Crystal; Symmetry; System; Functional; Remark; Result
tetragonal Pb₃ZrTi₂O₉; P4mm; -; LDA; -; computed smallest direct gap 2.728 eV
Ba2SrSi6N2O12; P3; -; GLLB-SC; -; mean electron mass 0.49 electron masses
half-Heusler DyPtBi; -; -0.5% (001) biaxial strain; AM05+U; doubtful: the cells may be in different spin or electronic states, so their differences needn't come from the stated change; net moment 1.56 μB per atom
orthorhombic ZrHf₃Si₂Ge₂; Pmm2; -; PET-OMat-S (machine-learned potential); -; energy of formation -0.49 eV per atom